otherwise H-covered Ge(001)-2×1, reaction B(CH3)3(g) → B(CH3)2* + CH3* (dissociative adsorption) at the two atoms of one dimer (bare Ge and bare Ge), 2.56 nm² cell by transition-state theory on r2SCAN+rVV10 (remark: this method missed its lab check on barriers) -> log10(rate/s⁻¹) per free site from the gas at 1 Torr, 300 °C -0.3, log10(rate/s⁻¹) per free site from the gas at 1 Torr, 400 °C -0.2, log10(rate/s⁻¹) per free site from the gas at 1 Torr, 500 °C -0.2, base-10 logarithm of the rate constant (s⁻¹) at 300 °C, with the adsorbed state as the initial state 7.2, base-10 logarithm of the rate constant (s⁻¹) at 400 °C, with the adsorbed state as the initial state 7.7, base-10 logarithm of the rate constant (s⁻¹) at 500 °C, with the adsorbed state as the initial state 8.0
F-terminated m-HfO2(-111) (18.3 F nm⁻²), ligand transfer F* + AlCl(CH3)2 → CH3* + AlFCl(CH3), which hands CH3 to a top Hf atom (originally bonded to 5 F and 3 O; already with 1 CH3 in place of as many F), 1.31 nm² cell by transition-state theory on RPBE//r2SCAN+rVV10 (remark: r2SCAN+rVV10 missed its lab check on barriers; a higher saddle may lie on the way; a lower path may exist; a surface atom is also pulled from its site; the barrier may be largely the molecule's release from another site; the products lie above the transition state; the starting surface has a lower form; the surface is metastable, as it has a lower form; this method's largest rise lies between other states) -> log10(rate/s⁻¹) per free site, from the gas at 1 Torr and 250 °C -2.5, log10(rate/s⁻¹) per free site, from the gas at 1 Torr and 350 °C -2.2
amorphous SiO2 with 4.1 OH per nm², etch step (*O)3SiF + HCl(g) → (*O)2SiClF + *OH (HCl breaking the Si-O back bond), at a site where one Si atom starts bonded to F at 1.58, O at 1.60, O at 1.61, O at 1.63 Å, 1.45 nm² cell by transition-state theory on RPBE//r2SCAN+rVV10 (remark: r2SCAN+rVV10 missed its lab check on barriers; one patch of a glass that a learned potential made; one site of one small amorphous model; the reference surface relaxed to a lower form; the surface is metastable, as it has a lower form) -> log10(rate/s⁻¹) per free site, from the gas at 1 Torr and 25 °C -22.6, log10(rate/s⁻¹) per free site, from the gas at 1 Torr and 250 °C -11.9, log10(rate/s⁻¹) per free site, from the gas at 1 Torr and 600 °C -6.2
fluorinated wurtzite ZnO(10-10), with 11.9 F per nm², ligand transfer F* + GeCl4 → Cl* + GeFCl3, which hands Cl to a top Zn atom (originally bonded to 4 F and 1 O), 1.34 nm² cell by transition-state theory on r2SCAN+rVV10 (remark: this method missed its lab check on barriers; the surface is metastable, as it has a lower form) -> log10(rate/s⁻¹) per free site, from the gas at 1 Torr and 150 °C 0.8, log10(rate/s⁻¹) per free site, from the gas at 1 Torr and 250 °C 0.9, log10(rate/s⁻¹) per free site, from the gas at 1 Torr and 350 °C 0.9, base-10 logarithm of the forward rate constant in s⁻¹ at 150 °C, with the adsorbed state as the initial state 5.9, base-10 logarithm of the forward rate constant in s⁻¹ at 250 °C, with the adsorbed state as the initial state 7.0, base-10 logarithm of the forward rate constant in s⁻¹ at 350 °C, with the adsorbed state as the initial state 7.8
Si(100)-(2×1), with one Cl on each dimer atom, etch step (*Si)2(*SiCl)SiCl + H2O(g) → (*Si)2(*SiCl)Si(OH) + HCl(g) (H2O replacing Cl), 1.18 nm² cell by transition-state theory on RPBE//r2SCAN+rVV10 (remark: r2SCAN+rVV10 missed its lab check on barriers) -> log10(r/s⁻¹) for barrier crossing per vacant site from the gas at 1 Torr and 25 °C -19.8, log10(r/s⁻¹) for barrier crossing per vacant site from the gas at 1 Torr and 250 °C -10.5, log10(r/s⁻¹) for barrier crossing per vacant site from the gas at 1 Torr and 600 °C -5.5
otherwise H-covered 4H-SiC(000-1) with bilayer steps, reaction H(g) + Cl* → HCl(g) (abstraction by a radical) at a surface Si atom at a step's edge, a neighbouring Si bears H, 2.62 nm² cell by transition-state theory on HSE06-D3(BJ)//r2SCAN+rVV10 (remark: r2SCAN+rVV10 missed its lab check on barriers) -> log10(rate/s⁻¹) per free site from the gas at 1 Torr, 1100 °C 3.4, log10(rate/s⁻¹) per free site from the gas at 1 Torr, 1350 °C 3.8, log10(rate/s⁻¹) per free site from the gas at 1 Torr, 1600 °C 4.0
clean (-111)-oriented slab of monoclinic ZrO2, etch step CCl4(g) → CCl3 (near the surface, with no covalent bond to it) + Cl (on 1 Zr), where the CCl3 is held as a cation (CCl4 breaking its C-Cl bond), 1.33 nm² cell by transition-state theory on RPBE//r2SCAN+rVV10 (remark: not checked against measurements) -> log10(rate/s⁻¹) per free site, from the gas at 1 Torr and 25 °C -22.6, log10(rate/s⁻¹) per free site, from the gas at 1 Torr and 250 °C -12.1, log10(rate/s⁻¹) per free site, from the gas at 1 Torr and 600 °C -6.4
2×1-reconstructed Si(001), otherwise H-terminated, reaction SiCl4(g) → SiCl3* + Cl* (dissociative adsorption) at neighbouring atoms of two dimers in one row (bare Ge and bare Ge), 2.36 nm² cell by transition-state theory on RPBE//r2SCAN+rVV10 (remark: r2SCAN+rVV10 missed its lab check on barriers; a barrierless path may exist) -> log10(rate/s⁻¹) per free site from the gas at 1 Torr, 400 °C -3.9, log10(rate/s⁻¹) per free site from the gas at 1 Torr, 600 °C -2.5, log10(rate/s⁻¹) per free site from the gas at 1 Torr, 800 °C -1.6, log10(rate/s⁻¹) per free site from the gas at 1 Torr, 1000 °C -1.0
β-Si3N4(0001) slab capped with 6.0 OH/nm² and 6.0 NH/nm², etch step (*N)2(*NH)Si(OH) + HCl(g) → (*N)2(*NH)SiCl + H2O(g) (HCl replacing OH), 1.50 nm² cell by transition-state theory on HSE06-D3(BJ)//r2SCAN+rVV10 with a ωB97M-V cluster correction (remark: r2SCAN+rVV10 missed its lab check on barriers; a lower path may exist; the surface is metastable, as it has a lower form) -> log10(r/s⁻¹) for barrier crossing per vacant site from the gas at 1 Torr and 25 °C -25.9, log10(r/s⁻¹) for barrier crossing per vacant site from the gas at 1 Torr and 250 °C -13.7, log10(r/s⁻¹) for barrier crossing per vacant site from the gas at 1 Torr and 600 °C -7.2, log10 of the forward rate constant (s⁻¹) at 25 °C, starting from the adsorbed reactant -20.5, log10 of the forward rate constant (s⁻¹) at 250 °C, starting from the adsorbed reactant -6.4, log10 of the forward rate constant (s⁻¹) at 600 °C, starting from the adsorbed reactant 1.1
otherwise hydrogen-terminated diamond(111), reaction C2H4(g) → C2H4* (addition to dangling bonds; one C atom bonds to the bare site) at a bare C atom, a neighbouring C bears H, 0.88 nm² cell by transition-state theory on RPBE//r2SCAN+rVV10 (remark: r2SCAN+rVV10 missed its lab check on barriers; a barrierless path may exist) -> log10(rate/s⁻¹) per free site from the gas at 1 Torr, 700 °C -1.9, log10(rate/s⁻¹) per free site from the gas at 1 Torr, 900 °C -1.1, log10(rate/s⁻¹) per free site from the gas at 1 Torr, 1100 °C -0.5
clean Si(001)-2×1, reaction AsH3(g) → AsH2* + H* (dissociative adsorption; AsH2 goes to the Si atom and H to the Sn atom) at the two atoms of one dimer (bare Si and bare Sn), 2.36 nm² cell by transition-state theory on HSE06-D3(BJ)//r2SCAN+rVV10 (remark: r2SCAN+rVV10 missed its lab check on barriers; a lower path may exist) -> log10(rate/s⁻¹) per free site from the gas at 1 Torr, 400 °C 3.8, log10(rate/s⁻¹) per free site from the gas at 1 Torr, 600 °C 3.5, log10(rate/s⁻¹) per free site from the gas at 1 Torr, 800 °C 3.3, log10(rate/s⁻¹) per free site from the gas at 1 Torr, 1000 °C 3.2, base-10 logarithm of the rate constant (s⁻¹) at 400 °C, with the adsorbed state as the initial state 5.1, base-10 logarithm of the rate constant (s⁻¹) at 600 °C, with the adsorbed state as the initial state 6.9
6-fold site of α-AlF3(01-12), ligand transfer F* + BCl3 → Cl* + BFCl2, which hands Cl to a top Al atom (originally bonded to 6 F; already with 2 Cl in place of as many F), 1.92 nm² cell by transition-state theory on rev-vdW-DF2//r2SCAN+rVV10 (remark: r2SCAN+rVV10 missed its lab check on barriers; a higher saddle may lie on the way; the barrier may be largely the molecule's release from another site; the products lie above the transition state) -> log10(rate/s⁻¹) per free site, from the gas at 1 Torr and 150 °C -20.1, log10(rate/s⁻¹) per free site, from the gas at 1 Torr and 250 °C -16.0, log10(rate/s⁻¹) per free site, from the gas at 1 Torr and 350 °C -13.2, base-10 logarithm of the forward rate constant in s⁻¹ at 150 °C, with the adsorbed state as the initial state -17.0, base-10 logarithm of the forward rate constant in s⁻¹ at 250 °C, with the adsorbed state as the initial state -11.2, base-10 logarithm of the forward rate constant in s⁻¹ at 350 °C, with the adsorbed state as the initial state -7.2
H-covered In0.5Ga0.5P(001)-2×2, reaction In(CH3)3(g) + H* → In(CH3)2* + CH4(g) (exchange with a surface group; the molecule's C atom bonds to the surface group's H atom, and the rest of the molecule stays on the surface) at a surface P atom, one H on each dimer, 1.28 nm² cell by transition-state theory on HSE06-D3(BJ)//r2SCAN+rVV10 (remark: not checked against measurements; one random arrangement of the alloy) -> log10(rate/s⁻¹) per free site from the gas at 1 Torr, 400 °C 2.5, log10(rate/s⁻¹) per free site from the gas at 1 Torr, 550 °C 2.1, log10(rate/s⁻¹) per free site from the gas at 1 Torr, 700 °C 1.8, base-10 logarithm of the rate constant (s⁻¹) at 400 °C, with the adsorbed state as the initial state 6.3, base-10 logarithm of the rate constant (s⁻¹) at 550 °C, with the adsorbed state as the initial state 7.5, base-10 logarithm of the rate constant (s⁻¹) at 700 °C, with the adsorbed state as the initial state 8.2
amorphous InGaZnO4 with 6.9 OH/nm², reaction O-Si(SiCl3)Cl2* + H2O → O-Si(SiCl3)Cl(OH)* + HCl (co-reactant's ligand exchange; following O-H* + Si2Cl6 → O-Si(SiCl3)Cl2* + HCl; the grafted Si is bonded to one O of the surface; SiCl3 = trichlorosilyl), 1.16 nm² cell by transition-state theory on RPBE//r2SCAN+rVV10 (remark: r2SCAN+rVV10 missed its lab check on barriers; one patch of a glass that a learned potential made) -> log10(rate/s⁻¹) per free site from the gas at 1 Torr, 100 °C -8.1, log10(rate/s⁻¹) per free site from the gas at 1 Torr, 200 °C -6.0, log10(rate/s⁻¹) per free site from the gas at 1 Torr, 300 °C -4.6, log10(rate/s⁻¹) per free site from the gas at 1 Torr, 400 °C -3.6
bare rutile TiO2(110), etch step Cl2(g) → Cl (on 1 O) + Cl (on 1 Ti) (Cl2 breaking its Cl-Cl bond), 1.15 nm² cell by transition-state theory on RPBE//r2SCAN+rVV10 (remark: not checked against measurements; sensitive to the slab's thickness) -> log10(rate/s⁻¹) per free site, from the gas at 1 Torr and 25 °C -17.4, log10(rate/s⁻¹) per free site, from the gas at 1 Torr and 250 °C -9.1, log10(rate/s⁻¹) per free site, from the gas at 1 Torr and 600 °C -4.6
clean Si(001)-(2×1) with one subsurface P atom just below the reaction site, reaction AsH3(g) → AsH2* + H* (dissociative adsorption) at the two atoms of one dimer (bare Si and bare Si), 2.36 nm² cell by transition-state theory on rev-vdW-DF2//r2SCAN+rVV10 (remark: r2SCAN+rVV10 missed its lab check on barriers; a lower path may exist) -> log10(rate/s⁻¹) per free site from the gas at 1 Torr, 400 °C 3.7, log10(rate/s⁻¹) per free site from the gas at 1 Torr, 600 °C 3.4, log10(rate/s⁻¹) per free site from the gas at 1 Torr, 800 °C 3.2, log10(rate/s⁻¹) per free site from the gas at 1 Torr, 1000 °C 3.1